Computed values

orthorhombic TaNbW2O8 [No. 35] by PBEsol -> electronic density of states near the Fermi level (within about 0.4 eV) 0.378 states/eV per atom
rhombohedral barium metatitanate, neutral titanium monovacancy (VTi), (0001)-oriented, in-plane biaxial strain of -1.6%, supercell size 35 atoms by PBEsol -> total magnetic moment per cell 4 μ_B, max. atomic spin moment ms 0.402 μ_B
rhombohedral ZrTaC2 [No. 166], (11-20) surface plane, thickness t = 4.8 Å by PET-OMat-S (machine-learned potential) -> specific surface energy 3.2 J m-2
orthorhombic MnCoP [No. 62], (010) surface plane, thickness t = 5.1 Å by SevenNet-l3i5 (machine-learned potential) -> specific surface energy 1.9 J m-2
L10 CoNi, (110) surface plane, thickness t = 5.1 Å by MEAM (force field) -> specific surface energy 2.0 J m-2
trigonal CdHgZn2S4 [No. 156], (11-20) surface plane, thickness t = 10.0 Å by PBE -> ionization energy 5.9 eV
tetragonal Sc2BC2 [No. 139], (001) biaxial strain, ε∥ = -0.75% by PBEsol -> electronic density of states near the Fermi level (within about 0.4 eV) 0.357 states/eV per atom
tetragonal hafnium(IV) oxide [No. 137], (100) surface plane, thickness t = 3.6 Å by revPBE -> ionization energy 6.1 eV
α-tin(II) oxide [No. 129], substitutional indium impurity at the tin site (InSn), 12.5% In doping by r²SCAN+D3(BJ) -> unit-cell edge length a 3.769 Å, c 4.709 Å, mean dopant-site bond length (CN = 4) 2.308 Å, ΔV/V (per-atom volumes) -2.957 %
hexagonal Ge3Sn3N8 [No. 174], substitutional aluminum impurity at the germanium site (AlGe), 1/6 substitution by PW91 (remark: doubtful: the moment doesn't fit the electron count, so bands are partly filled on this k-mesh) -> total magnetic moment per cell 0.524 μ_B, max. atomic spin moment ms 0.222 μ_B
monoclinic InGa3AlAs5 [No. 8], substitutional iron impurity at the gallium site (FeGa) (site 2 of 3), 1/9 substitution by PBE -> unit-cell edge length a 7.127 Å, b 4.117 Å, c 16.97 Å, mean dopant-site bond length (CN = 4) 2.417 Å, ΔV/V (per-atom volumes) -0.760 %
CuSn4 [Ccce], (110) surface, 11.3 Å film by PBE -> mean nearest-neighbour distance 2.702 Å, film thickness t from the outermost nuclear positions 10.24 Å, minimum interatomic distance 2.670 Å
orthorhombic SnSiO4 [No. 20], (110) surface plane, thickness t = 15.3 Å by PBEsol -> conduction band minimum below the vacuum level 5.7 eV
rhombohedral CdGeBr6 [No. 146], isolated sheet, 2 monolayers by r²SCAN+D3(BJ) -> conduction band minimum below the vacuum level 5.4 eV
orthorhombic MnFeP2 [No. 31] by PET-OMat-S (machine-learned potential) -> lowest q = 0 optical phonon frequency ν_opt (minus sign if imaginary) 180.1 cm⁻¹
monoclinic TaVO5 [No. 11], (010) surface plane, thickness t = 5.6 Å by r2SCAN -> specific surface energy 0.6 J m-2